DFT results

With r2SCAN, we obtain for the coincidence interface of Al3Sc(111) with Ru(0001) (3:13 surface unit cells, twist angle 16.1°, in-plane strain in Ru of 2.7% and 2.7%) (remark: an idealized interface) a shortest Al-Ru distance across the interface of 2.42 Å and a shortest Sc-Ru distance across the interface of 2.45 Å.